GeSi4C4Sn (I-4), +1.5% uniaxial strain along [001] by HSE06 => theoretical electronic band gap 1.71 eV
ordered MnS0.8Se0.2 (Cm), lattice parameters set to Cd5S4Se values by PBEsol+DMFT => theoretical electronic band gap 2.50 eV
AsBaNa (F-43m), lattice parameters set to NaBaSb values by SCAN0 => theoretical electronic band gap 2.02 eV
ordered YRh2Al1.5Ga0.5 (Amm2) by rSCAN => theoretical electronic band gap 0.00 eV
Ga5InSb7Tl (R3m) by r2SCAN => theoretical electronic band gap 0.00 eV
ordered In0.25Ga0.25Al0.5P0.5Sb0.5 (P2), +1.2% (001) biaxial strain by r2SCAN => theoretical electronic band gap 0.60 eV
K4Sr4AsPBi2 (I4mm) by HSEsol => theoretical electronic band gap 1.31 eV
WMn2Si (Fm-3m) by r²SCAN+rVV10 => theoretical electronic band gap 0.00 eV
BeSe2Te2Zn3 (Pmm2) by LDA => theoretical electronic band gap 1.21 eV
Cr2IrAu5 (I4/mmm) by OFR2 => theoretical electronic band gap 0.00 eV
InAl2P2N (Imm2) by PBEsol => theoretical electronic band gap 0.84 eV
CH4 (C2/c), at 6 GPa by HSE06+D3 => theoretical electronic band gap 9.89 eV